Calculated properties

When Ga2AlP2As (Cm) (+0.8% uniaxial strain along [100]) is calculated with r²SCAN (remark: without LO-TO splitting), the highest phonon wavenumber at q = 0 (without LO–TO splitting) is 433 cm^-1. When In6N5P (P31m) is calculated with GGA-PBEsol (remark: without LO-TO splitting), the highest phonon wavenumber at q = 0 (without LO–TO splitting) is 557 cm^-1. We ran DFT-LDA on ZnSiN2 (I-42d) and found that its electron effective mass m* is 0.37 m_0. We ran r²SCAN on V4NiPd (Cmmm) (-3% biaxial strain in the (001) plane) (remark: without LO-TO splitting) and found that its highest phonon wavenumber at q = 0 (without LO–TO splitting) is 329 cm^-1. When YAl2 (P6/mmm) is calculated with DFT-LDA, the computed E_gap is 0.0 eV. Experiment gives YAl2 (Fd-3m) a band gap of 0 eV (a metal, no gap). We ran r²SCAN on Cu3WAs2 (P-4m2) and found that its mean density of states in a window of roughly ±0.2 eV centred on E_F is 0.282 states/eV per atom. We ran HSE on RuPt (Pmma) and found that its mean atomic volume is 14 A^3/atom. When La4PdAg3 (P4/mmm) is calculated with GGA-PBEsol, the elastic constant C33 is 74.24 GPa, the elastic constant C44 is 17.06 GPa, the Poisson's ratio (Voigt–Reuss–Hill average) is 0.401, the polycrystalline P-wave velocity is 3.164 km/s, the transverse acoustic velocity v_T in polycrystalline form is 1.288 km/s and the elastic Debye temperature θ_D is 147.2 K. When Ba2AlAsO6 (Fm-3m) is calculated with AM05 (remark: doubtful), the average ε_∞ is 5.389 and the n_∞ (orientational average) is 2.321. We ran HSE on spinel CdIn2O4 (+1% uniaxial strain along [001], other dimensions held) (remark: without LO-TO splitting) and found that its highest phonon wavenumber at q = 0 (without LO–TO splitting) is 602 cm^-1. When ZrNiGe (P63mc) is calculated with MS-B86bl, the mean atomic volume is 16 A^3/atom. We ran v2-sregTM on Zr5Zn (P-62m) (+0.75% shear strain between [1-100] and [11-20]) and found that its mean density of states in a window of roughly ±0.2 eV centred on E_F is 0.950 states/eV per atom.